DFT results

With rev-vdW-DF2, we obtain for the band of the antisymmetric C-H stretch of CH3 bonded to Si (6 modes per cell) at the reacting site before the step O-SiMe3* + ZrCp(NMe2)3 → O-Zr(C5H5)(NMe2)2* + SiMe3(NMe2) (earlier: SiMe3(NMe2) binds at O-H and loses NMe2 as HNMe2) on α-cristobalite SiO2(101) with 4.9 single silanols per nm² (1.6 nm² cell) (remark: such values missed their lab check in r2SCAN+rVV10) an intensity-weighted centroid of the harmonic frequencies of 3010 1/cm.